Relaxed structures from a DFT study of F on S's site at the intrinsic stacking fault on (111) in ZnS (F-43m)

They can include metastable forms and reference structures, such as a clean host or a free molecule. Learned potentials proposed many of the starting structures, and made any amorphous part.

A guest at one site (FS95Zn96, charge +1), relaxed in r2SCAN:
192
Lattice="11.4345 -6.6017 0 0 13.2034 0 0 0 24.9151" pbc="T T T"
Zn 7.611 -0.007 0.004
Zn 5.7 3.29 0.009
Zn 9.522 3.286 -0.002
Zn 3.8 6.594 0.004
Zn 7.607 6.602 -0.002
S 9.521 -3.305 2.322
S 3.802 -0.006 2.323
S 7.616 -0.005 2.33
S 11.427 -0.011 2.318
S 1.897 3.295 2.323
S 5.709 3.296 2.334
S 9.523 3.295 2.325
S 3.804 6.597 2.33
S 7.616 6.599 2.325
S 11.426 6.596 2.322
S 1.898 9.897 2.322
S 5.705 9.901 2.318
Zn 11.426 -4.406 3.106
Zn 5.709 -1.105 3.108
Zn 9.523 -1.105 3.108
Zn 3.802 2.194 3.108
Zn 7.618 2.196 3.111
Zn 11.429 2.191 3.103
Zn 1.898 5.495 3.108
Zn 5.711 5.498 3.111
Zn 9.521 5.497 3.106
Zn 3.804 8.799 3.108
Zn 7.612 8.801 3.103
Zn 1.898 12.097 3.106
S 11.431 -4.403 5.439
S 5.714 -1.104 5.44
S 9.527 -1.101 5.44
S 3.807 2.197 5.44
S 7.621 2.2 5.443
S 11.433 2.198 5.437
S 1.902 5.5 5.44
S 5.716 5.499 5.443
S 9.527 5.5 5.439
S 3.81 8.8 5.44
S 7.621 8.801 5.437
S 1.903 12.101 5.439
Zn 7.622 -2.203 6.216
Zn 11.432 -2.203 6.217
Zn 1.902 1.097 6.216
Zn 5.715 1.098 6.213
Zn 9.528 1.1 6.216
Zn 3.809 4.399 6.213
Zn 7.623 4.4 6.22
Zn 11.432 4.399 6.215
Zn 1.904 7.701 6.216
Zn 5.717 7.7 6.216
Zn 9.526 7.701 6.215
Zn 3.808 11.001 6.217
S 9.533 -5.501 8.554
S 3.812 -2.2 8.555
S 7.629 -2.202 8.553
S 1.907 1.1 8.554
S 5.72 1.1 8.55
S 9.533 1.105 8.554
S 0.001 4.4 8.555
S 3.813 4.403 8.55
S 7.63 4.404 8.559
S 1.908 7.707 8.553
S 5.724 7.702 8.554
S 0.003 11.006 8.554
Zn 5.721 -3.299 9.325
Zn 9.532 -3.304 9.336
Zn 0.003 0.001 9.331
Zn 3.815 0.001 9.327
Zn 7.628 0.001 9.323
Zn 1.909 3.302 9.327
Zn 5.72 3.302 9.321
Zn 9.536 3.305 9.336
Zn 0.004 6.603 9.325
Zn 3.815 6.605 9.323
Zn 7.631 6.606 9.336
Zn 1.905 9.906 9.336
S 5.724 -3.297 11.67
S 9.537 -3.309 11.686
S 0.011 0.006 11.685
S 3.819 0.005 11.675
S 7.634 0.002 11.669
S 1.914 3.304 11.675
S 5.725 3.305 11.665
S 9.547 3.311 11.687
S 0.008 6.605 11.67
S 3.819 6.61 11.669
S 7.641 6.612 11.687
S 1.903 9.913 11.686
Zn 3.82 -2.198 12.441
Zn 7.631 -2.199 12.442
Zn 1.917 1.106 12.446
Zn 5.73 1.104 12.436
Zn 9.538 1.103 12.442
Zn 0.007 4.406 12.442
Zn 3.822 4.409 12.436
Zn 7.628 4.404 12.435
Zn 1.912 7.707 12.442
Zn 5.725 7.707 12.442
Zn 9.55 -5.505 12.478
Zn 0.009 11.022 12.479
S 3.822 -2.198 14.789
S 7.635 -2.201 14.79
S 1.939 1.119 14.808
S 5.739 1.106 14.784
S 9.541 1.109 14.79
S 0.008 4.409 14.789
S 3.828 4.416 14.783
S 7.623 4.4 14.784
S 1.911 7.712 14.79
S 5.731 7.708 14.79
S 9.568 -5.515 14.856
S 0.008 11.042 14.856
Zn 3.848 0 15.545
Zn 1.925 3.332 15.545
Zn 9.521 3.307 15.54
Zn 7.625 6.591 15.54
Zn 5.728 -3.297 15.561
Zn 9.538 -3.288 15.557
Zn 0.067 0.038 15.575
Zn 7.638 0 15.558
Zn 5.718 3.301 15.563
Zn 0.01 6.608 15.561
Zn 3.819 6.614 15.558
Zn 1.922 9.903 15.557
F 0.348 0.2 17.767
S 9.555 -3.37 17.896
S 3.811 0.024 17.882
S 7.626 -0.039 17.897
S 11.426 -0.008 17.899
S 1.927 3.288 17.882
S 5.729 3.307 17.902
S 9.525 3.263 17.891
S 3.78 6.623 17.897
S 7.589 6.617 17.891
S 5.706 9.898 17.899
S 1.86 9.96 17.896
Zn 1.924 -1.047 18.642
Zn 0.056 2.189 18.642
Zn 7.61 -4.383 18.704
Zn 5.704 -1.11 18.684
Zn 9.538 -1.142 18.682
Zn 7.6 2.144 18.688
Zn 3.833 2.213 18.692
Zn 1.891 5.495 18.684
Zn 5.657 5.508 18.688
Zn 0.01 8.781 18.705
Zn 3.781 8.831 18.682
Zn 9.111 5.26 18.848
S 11.424 -4.459 20.956
S 5.692 -1.103 21.01
S 9.514 -1.127 21.008
S 3.804 2.196 21.016
S 7.614 2.188 21.015
S 11.421 2.178 21.02
S 1.891 5.48 21.01
S 5.702 5.499 21.015
S 9.514 5.493 21.048
S 3.782 8.802 21.008
S 7.597 8.801 21.02
S 1.851 12.122 20.956
Zn 9.499 -5.483 21.802
Zn 7.597 -2.199 21.806
Zn 11.421 -2.237 21.773
Zn 1.903 1.098 21.805
Zn 5.704 1.092 21.809
Zn 9.513 1.072 21.804
Zn 3.798 4.393 21.809
Zn 7.58 4.376 21.835
Zn 1.894 7.678 21.806
Zn 5.686 7.702 21.804
Zn 0.002 10.967 21.802
Zn 3.774 11.008 21.773
S 7.606 -2.205 24.129
S 11.422 -2.224 24.103
S 1.893 1.092 24.121
S 5.706 1.094 24.132
S 9.518 1.086 24.127
S 3.801 4.394 24.132
S 7.61 4.393 24.144
S 11.424 4.394 24.12
S 1.894 7.689 24.129
S 5.7 7.699 24.127
S 9.518 7.695 24.121
S 3.785 11.003 24.103
Zn 9.514 -3.306 24.91
Zn 3.8 -0.008 24.911
Zn 11.424 -0.022 24.903
Zn 1.893 3.294 24.911
Zn 11.424 6.595 24.911
Zn 1.895 9.891 24.91
Zn 5.693 9.904 24.903

A guest at one site (FS95Zn96, charge +1), relaxed in r2SCAN:
192
Lattice="11.4345 -6.6017 0 0 13.2034 0 0 0 24.9151" pbc="T T T"
Zn 9.516 -3.295 0
Zn 7.618 0.005 0.003
Zn 11.431 0.004 0.002
Zn 5.712 3.302 0.002
Zn 3.805 6.604 0.003
Zn 7.612 6.611 0
S 5.711 -3.297 2.314
S 9.526 -3.3 2.325
S -0.001 0.001 2.319
S 3.81 0 2.319
S 7.622 0.002 2.328
S 1.905 3.299 2.322
S 5.717 3.302 2.327
S 9.53 3.303 2.322
S -0.001 6.601 2.327
S 3.81 6.602 2.328
S 7.621 6.604 2.325
S 1.905 9.904 2.319
Zn 7.616 -4.397 3.103
Zn 11.433 -4.401 3.105
Zn 1.905 -1.1 3.103
Zn 5.715 -1.1 3.105
Zn 9.528 -1.1 3.109
Zn 3.811 2.199 3.105
Zn 7.625 2.203 3.108
Zn 1.905 5.499 3.108
Zn 5.716 5.502 3.109
Zn 9.528 5.503 3.105
Zn 0.001 8.804 3.105
Zn 3.81 8.804 3.105
S 7.625 -4.402 5.435
S 1.909 -1.102 5.435
S 5.721 -1.103 5.437
S 9.533 -1.102 5.44
S 0.003 2.198 5.436
S 3.814 2.197 5.436
S 7.627 2.201 5.439
S 1.908 5.498 5.439
S 5.721 5.499 5.44
S 9.532 5.501 5.436
S 0.005 8.802 5.436
S 3.816 8.801 5.437
Zn 9.531 -5.503 6.213
Zn 3.815 -2.202 6.213
Zn 7.628 -2.203 6.215
Zn 1.909 1.097 6.213
Zn 5.721 1.098 6.211
Zn 9.533 1.1 6.212
Zn 0.003 4.397 6.217
Zn 3.814 4.398 6.212
Zn 7.628 4.401 6.217
Zn 1.91 7.7 6.211
Zn 5.722 7.7 6.215
Zn 0.004 11.002 6.213
S 3.819 -2.205 8.55
S 1.912 1.095 8.55
S 5.725 1.095 8.548
S 9.537 1.098 8.548
S 3.817 4.395 8.548
S 1.914 7.699 8.548
S 0.008 11 8.55
S 9.538 -5.507 8.551
S 7.634 -2.208 8.552
S 0.006 4.393 8.554
S 7.633 4.4 8.554
S 5.73 7.696 8.552
Zn 5.725 -3.305 9.322
Zn 9.537 -3.312 9.336
Zn 0.008 -0.004 9.328
Zn 3.818 -0.004 9.325
Zn 7.632 -0.006 9.32
Zn 1.914 3.294 9.327
Zn 5.726 3.296 9.319
Zn 9.539 3.298 9.327
Zn 0.008 6.597 9.319
Zn 3.821 6.597 9.32
Zn 7.637 6.6 9.336
Zn 1.913 9.899 9.325
S 5.728 -3.307 11.666
S 9.541 -3.324 11.686
S 0.016 -0.009 11.678
S 3.82 -0.004 11.672
S 7.636 -0.01 11.665
S 1.918 3.289 11.674
S 5.729 3.295 11.663
S 9.545 3.297 11.674
S 0.011 6.594 11.663
S 3.827 6.595 11.665
S 7.649 6.603 11.686
S 1.914 9.897 11.672
Zn 3.824 -2.208 12.438
Zn 7.634 -2.21 12.438
Zn 5.732 1.094 12.432
Zn 9.54 1.092 12.435
Zn 0.011 4.396 12.433
Zn 3.825 4.395 12.435
Zn 7.633 4.395 12.433
Zn 1.918 7.693 12.432
Zn 5.731 7.697 12.438
Zn 9.561 -5.52 12.487
Zn 1.915 1.09 12.453
Zn 0.014 11 12.453
S 3.825 -2.208 14.784
S 7.639 -2.215 14.786
S 1.923 1.092 14.813
S 5.738 1.095 14.778
S 9.541 1.091 14.784
S 0.01 4.401 14.783
S 3.826 4.395 14.784
S 7.628 4.392 14.783
S 1.921 7.687 14.778
S 5.738 7.696 14.786
S 0.015 10.992 14.813
S 9.593 -5.538 14.863
Zn 9.548 -3.307 15.534
Zn 3.844 -0.006 15.543
Zn 7.637 -0.011 15.549
Zn 1.914 3.306 15.528
Zn 9.529 3.291 15.528
Zn 3.828 6.596 15.549
Zn 7.639 6.588 15.533
Zn 1.927 9.878 15.543
Zn 5.728 -3.307 15.554
Zn 0.073 -0.042 15.615
Zn 5.724 3.29 15.556
Zn 0.013 6.602 15.556
F 0.303 -0.175 17.655
S 5.712 -3.298 17.895
S 9.509 -3.306 17.888
S 3.792 0.014 17.88
S 7.606 -0.009 17.89
S 11.431 -0.009 17.897
S 1.938 3.307 17.881
S 5.724 3.309 17.897
S 9.54 3.27 17.881
S 3.811 6.621 17.89
S 7.618 6.622 17.888
S 1.884 9.912 17.88
Zn 1.881 -1.086 18.589
Zn 7.598 -4.386 18.711
Zn 5.693 -1.1 18.678
Zn 9.51 -1.078 18.683
Zn 3.838 2.194 18.695
Zn 7.607 2.175 18.681
Zn 1.919 5.529 18.681
Zn 5.689 5.507 18.683
Zn 0.019 8.782 18.695
Zn 3.8 8.823 18.678
Zn 0.013 2.577 18.804
Zn 9.209 5.303 18.804
S 1.857 -1.072 20.926
S 7.599 -4.387 21.023
S 11.427 -4.413 21.028
S 5.698 -1.089 21.005
S 9.518 -1.103 21.011
S 3.814 2.209 21.015
S 7.623 2.207 21.01
S 11.428 2.194 21.015
S 1.9 5.498 21.01
S 5.714 5.512 21.011
S 9.535 5.514 21.028
S 3.792 8.814 21.005
Zn 9.487 -5.477 21.81
Zn 3.774 -2.179 21.76
Zn 7.601 -2.181 21.806
Zn 11.427 -2.179 21.821
Zn 1.928 1.093 21.796
Zn 5.718 1.105 21.805
Zn 9.521 1.098 21.806
Zn 3.809 4.409 21.805
Zn 7.601 4.397 21.821
Zn 1.902 7.699 21.805
Zn 5.689 7.712 21.806
Zn 0.017 10.987 21.796
S 9.523 -5.498 24.126
S 3.792 -2.189 24.093
S 7.612 -2.194 24.127
S 11.428 -2.201 24.133
S 1.901 1.101 24.115
S 5.715 1.105 24.127
S 9.525 1.101 24.128
S 3.809 4.404 24.128
S 7.621 4.407 24.133
S 11.432 4.405 24.115
S 1.901 7.702 24.127
S 5.706 7.708 24.127
Zn 11.432 -6.6 24.909
Zn 5.697 -3.289 24.899
Zn 3.808 0.001 24.907
Zn 1.906 3.301 24.911
Zn 9.529 3.301 24.911
Zn 1.903 9.905 24.907

A guest at one site (FS95Zn96, charge +1), relaxed in r2SCAN:
192
Lattice="11.4345 -6.6017 0 0 13.2034 0 0 0 24.9151" pbc="T T T"
Zn 9.523 -3.298 0.001
Zn 0.001 -0.001 0.003
Zn 3.815 0 0
Zn 7.623 0 0
Zn 1.913 3.304 0.001
Zn 9.526 3.298 0.003
Zn 0.001 6.607 0.004
Zn 3.813 6.602 0
Zn 7.62 6.601 0
Zn 1.91 9.9 0.003
S 5.717 -3.301 2.324
S 9.529 -3.301 2.328
S 0.001 0 2.33
S 3.812 -0.001 2.327
S 7.623 -0.001 2.328
S 1.907 3.3 2.328
S 5.719 3.3 2.324
S 9.528 3.3 2.33
S 0.001 6.602 2.331
S 3.813 6.601 2.328
S 7.624 6.601 2.327
S 1.907 9.901 2.33
Zn 7.622 -4.402 3.105
Zn 1.907 -1.101 3.107
Zn 5.718 -1.102 3.105
Zn 9.529 -1.101 3.106
Zn 0.001 2.201 3.106
Zn 3.814 2.2 3.105
Zn 7.622 2.199 3.106
Zn 1.907 5.501 3.106
Zn 5.718 5.5 3.105
Zn 9.529 5.501 3.107
Zn 0.001 8.803 3.108
Zn 3.814 8.801 3.106
S 5.718 -1.103 5.438
S 9.529 -1.103 5.439
S 0.001 2.198 5.44
S 3.811 2.198 5.439
S 7.623 2.198 5.438
S 1.907 5.499 5.439
S 5.718 5.499 5.438
S 9.529 5.499 5.441
S 0.001 8.801 5.441
S 3.813 8.8 5.438
S 7.624 8.799 5.439
S 1.906 12.101 5.441
Zn 7.623 -2.203 6.21
Zn 1.906 1.098 6.212
Zn 5.718 1.097 6.21
Zn 9.529 1.098 6.21
Zn 0.001 4.4 6.21
Zn 3.813 4.399 6.21
Zn 7.623 4.398 6.21
Zn 1.907 7.699 6.21
Zn 5.718 7.699 6.21
Zn 9.53 7.699 6.212
Zn 0.001 11.001 6.214
Zn 3.813 11 6.21
S 7.622 -2.204 8.548
S 5.718 1.096 8.548
S 9.528 1.095 8.547
S 0.001 4.399 8.548
S 3.813 4.398 8.548
S 7.622 4.396 8.548
S 1.908 7.697 8.547
S 5.718 7.698 8.548
S 3.814 10.998 8.548
S 1.905 1.096 8.554
S 9.53 7.697 8.554
S 0.001 10.999 8.555
Zn 9.528 -3.302 9.317
Zn 3.815 -0.005 9.318
Zn 7.623 -0.004 9.322
Zn 1.908 3.3 9.317
Zn 5.717 3.295 9.322
Zn 9.526 3.294 9.317
Zn 0.001 6.6 9.319
Zn 3.813 6.598 9.322
Zn 7.621 6.596 9.318
Zn 1.909 9.896 9.317
Zn 5.719 9.897 9.322
Zn 0.001 13.199 9.324
S 9.528 -3.299 11.665
S 3.817 -0.009 11.666
S 7.621 -0.005 11.669
S 1.908 3.302 11.665
S 5.716 3.293 11.669
S 9.522 3.29 11.665
S 0.001 6.602 11.665
S 3.815 6.597 11.669
S 7.619 6.592 11.666
S 1.914 9.892 11.665
S 5.72 9.894 11.669
S 0.001 13.196 11.688
Zn 7.619 -2.202 12.442
Zn 1.926 1.106 12.416
Zn 5.719 1.095 12.447
Zn 9.526 1.09 12.444
Zn 0.001 4.403 12.428
Zn 3.817 4.4 12.443
Zn 7.619 4.392 12.44
Zn 1.909 7.691 12.444
Zn 5.717 7.697 12.447
Zn 9.51 7.708 12.416
Zn 0.001 10.969 12.414
Zn 3.817 10.994 12.44
S 7.623 -2.206 14.79
S 1.93 1.11 14.794
S 5.709 1.09 14.794
S 9.525 1.092 14.79
S 0.001 4.412 14.776
S 3.812 4.396 14.79
S 7.616 4.39 14.786
S 1.911 7.693 14.79
S 5.727 7.692 14.794
S 9.506 7.712 14.794
S 0.001 10.954 14.788
S 3.819 10.992 14.786
Zn 0.001 13.184 15.115
Zn 9.541 -3.274 15.545
Zn 1.895 3.328 15.545
Zn 3.827 -0.029 15.58
Zn 7.618 -0.005 15.568
Zn 5.712 3.289 15.569
Zn 9.499 3.281 15.57
Zn 0.001 6.611 15.569
Zn 3.818 6.597 15.568
Zn 7.608 6.573 15.579
Zn 1.937 9.883 15.57
Zn 5.724 9.89 15.569
S 5.715 -3.3 17.903
S 9.508 -3.305 17.889
S 3.719 -0.009 17.909
S 7.591 0.005 17.904
S 1.928 3.296 17.889
S 5.721 3.302 17.903
S 9.553 3.301 17.898
S 0.001 6.58 17.904
S 3.845 6.607 17.904
S 7.717 6.593 17.909
S 1.883 9.903 17.898
F 0.001 12.844 18.174
Zn 5.669 -1.096 18.686
Zn 9.498 -1.075 18.687
Zn 3.835 2.185 18.702
Zn 7.63 2.21 18.689
Zn 1.938 5.526 18.687
Zn 5.767 5.506 18.686
Zn 9.616 5.473 18.707
Zn 0.001 8.773 18.693
Zn 3.806 8.812 18.689
Zn 7.601 8.787 18.702
Zn 1.82 12.075 18.707
Zn 0.001 2.576 18.831
S 7.616 -4.395 21.02
S 5.705 -1.093 21.012
S 9.526 -1.104 21.014
S 0.001 2.189 21.05
S 3.82 2.206 21.021
S 7.631 2.204 21.014
S 1.91 5.498 21.014
S 5.731 5.508 21.012
S 9.555 5.51 21.016
S 0.001 8.798 21.019
S 3.805 8.806 21.014
S 1.881 12.111 21.016
Zn 7.611 -2.191 21.802
Zn 1.937 1.096 21.816
Zn 5.728 1.104 21.806
Zn 9.53 1.1 21.807
Zn 0.001 4.424 21.827
Zn 3.825 4.411 21.802
Zn 7.634 4.405 21.795
Zn 1.906 7.701 21.807
Zn 5.708 7.705 21.806
Zn 9.499 7.698 21.816
Zn 0.001 10.989 21.829
Zn 3.802 11.006 21.796
S 9.529 -5.5 24.134
S 3.807 -2.197 24.123
S 7.62 -2.198 24.127
S 1.906 1.102 24.134
S 5.719 1.102 24.13
S 9.529 1.099 24.131
S 0.001 4.403 24.14
S 3.816 4.403 24.127
S 7.629 4.404 24.123
S 1.907 7.701 24.131
S 5.716 7.704 24.13
S 0.001 10.999 24.144
Zn 5.713 -3.298 24.91
Zn 5.723 3.304 24.91

A guest at one site (FS95Zn96, charge +1), relaxed in r2SCAN:
192
Lattice="11.4345 -6.6017 0 0 13.2034 0 0 0 24.9151" pbc="T T T"
S 9.554 -3.362 2.317
S 5.706 -3.293 2.319
S 3.745 0.011 2.317
S 7.623 0.001 2.325
S 1.88 3.239 2.317
S 5.729 3.309 2.319
S 9.57 3.355 2.317
S 0 6.589 2.319
S 3.811 6.603 2.325
S 7.69 6.612 2.317
S 1.864 9.957 2.317
F 0 0.001 2.734
Zn 7.606 -4.39 3.11
Zn 5.691 -1.087 3.1
Zn 9.531 -1.127 3.1
Zn 3.828 2.211 3.11
Zn 7.646 2.218 3.1
Zn 1.903 5.474 3.1
Zn 5.743 5.514 3.1
Zn 0 8.784 3.11
Zn 3.788 8.82 3.1
Zn 1.876 -1.082 3.159
Zn 0 2.168 3.159
Zn 9.559 5.52 3.159
S 7.617 -4.397 5.434
S 5.708 -1.092 5.426
S 9.527 -1.111 5.426
S 3.817 2.205 5.434
S 7.634 2.206 5.426
S 1.907 5.491 5.426
S 5.727 5.51 5.426
S 0 8.797 5.434
S 3.801 8.808 5.426
S 1.882 -1.085 5.45
S 0 2.174 5.45
S 9.553 5.516 5.45
Zn 9.51 -5.49 6.246
Zn 3.81 -2.199 6.214
Zn 7.614 -2.195 6.217
Zn 1.924 1.112 6.246
Zn 5.726 1.107 6.217
Zn 9.529 1.091 6.217
Zn 0 4.4 6.214
Zn 3.821 4.407 6.217
Zn 7.625 4.403 6.214
Zn 1.905 7.693 6.217
Zn 5.708 7.709 6.217
Zn 0 10.983 6.246
S 3.807 -2.197 8.539
S 7.62 -2.198 8.542
S 5.72 1.103 8.542
S 9.529 1.098 8.542
S 0 4.397 8.538
S 3.815 4.404 8.542
S 7.627 4.405 8.539
S 1.906 7.699 8.542
S 5.714 7.705 8.542
S 9.526 -5.499 8.559
S 1.908 1.103 8.559
S 0 11.001 8.56
Zn 5.714 -3.298 9.33
Zn 9.525 -3.294 9.336
Zn 0 0.001 9.34
Zn 3.818 0.001 9.336
Zn 7.623 0.001 9.333
Zn 1.909 3.308 9.336
Zn 5.72 3.304 9.33
Zn 9.525 3.296 9.336
Zn 0 6.599 9.33
Zn 3.811 6.603 9.333
Zn 7.616 6.602 9.336
Zn 1.91 9.898 9.336
S 5.716 -3.299 11.662
S 9.528 -3.298 11.666
S 0 0.001 11.67
S 3.813 0.001 11.666
S 7.623 0.001 11.665
S 1.906 3.303 11.666
S 5.718 3.302 11.662
S 9.528 3.301 11.667
S 0 6.602 11.662
S 3.811 6.603 11.665
S 7.621 6.602 11.666
S 1.907 9.902 11.667
Zn 9.527 -5.499 12.45
Zn 7.621 -2.199 12.449
Zn 1.907 1.102 12.45
Zn 5.719 1.103 12.449
Zn 9.529 1.1 12.449
Zn 3.813 4.403 12.449
Zn 1.905 7.701 12.449
Zn 5.716 7.704 12.449
Zn 0 11.002 12.45
Zn 3.812 -2.2 12.45
Zn 0 4.403 12.45
Zn 7.622 4.402 12.45
S 9.528 -5.5 14.787
S 3.811 -2.199 14.786
S 7.622 -2.2 14.786
S 1.906 1.102 14.787
S 5.718 1.102 14.786
S 9.529 1.101 14.786
S 0 4.401 14.786
S 3.812 4.402 14.786
S 7.624 4.403 14.786
S 1.905 7.702 14.786
S 5.717 7.704 14.786
S 0 11.003 14.787
Zn 5.716 -3.299 15.559
Zn 9.528 -3.299 15.559
Zn 0 0.001 15.558
Zn 3.812 0.001 15.559
Zn 7.623 0.001 15.559
Zn 1.906 3.302 15.559
Zn 5.718 3.302 15.559
Zn 9.529 3.301 15.559
Zn 0 6.602 15.559
Zn 3.811 6.603 15.559
Zn 7.622 6.603 15.559
Zn 1.906 9.903 15.559
S 5.714 -3.298 17.896
S 9.528 -3.299 17.898
S 0 0.001 17.897
S 3.812 0.002 17.898
S 7.623 0.001 17.897
S 1.907 3.302 17.898
S 5.72 3.304 17.896
S 9.529 3.301 17.898
S 0 6.599 17.896
S 3.811 6.603 17.897
S 7.622 6.603 17.898
S 1.906 9.902 17.898
Zn 7.619 -4.398 18.659
Zn 1.907 -1.1 18.659
Zn 5.719 -1.099 18.666
Zn 9.527 -1.098 18.666
Zn 0 2.203 18.659
Zn 3.815 2.204 18.659
Zn 7.623 2.2 18.666
Zn 1.907 5.503 18.666
Zn 5.716 5.503 18.666
Zn 9.528 5.502 18.659
Zn 0 8.799 18.658
Zn 3.812 8.802 18.666
S 7.61 -4.393 21.004
S 1.906 -1.1 21.008
S 5.719 -1.099 21.009
S 9.527 -1.098 21.009
S 0 2.202 21.008
S 3.824 2.209 21.004
S 7.623 2.2 21.009
S 1.907 5.503 21.009
S 5.716 5.503 21.009
S 9.528 5.502 21.008
S 0 8.788 21.004
S 3.812 8.801 21.009
Zn 9.509 -5.489 21.736
Zn 1.925 1.112 21.736
Zn 0 10.981 21.736
Zn 3.817 -2.203 21.769
Zn 7.624 -2.194 21.782
Zn 5.721 1.098 21.782
Zn 9.524 1.1 21.782
Zn 0 4.408 21.769
Zn 3.81 4.407 21.782
Zn 7.617 4.399 21.769
Zn 1.911 7.701 21.782
Zn 5.713 7.7 21.782
S 9.502 -5.485 24.11
S 3.822 -2.205 24.114
S 7.628 -2.2 24.127
S 1.932 1.117 24.11
S 5.714 1.097 24.127
S 9.527 1.106 24.127
S 0 4.414 24.114
S 3.806 4.401 24.127
S 7.613 4.396 24.114
S 1.908 7.708 24.127
S 5.72 7.699 24.127
S 0 10.973 24.11
Zn 0 0.001 24.405
Zn 5.727 -3.305 24.9
Zn 9.541 -3.273 24.898
Zn 3.829 -0.023 24.898
Zn 7.623 0.001 24.905
Zn 1.893 3.329 24.898
Zn 5.708 3.296 24.9
Zn 9.499 3.299 24.898
Zn 0 6.614 24.9
Zn 3.811 6.603 24.905
Zn 7.606 6.579 24.898
Zn 1.935 9.901 24.898
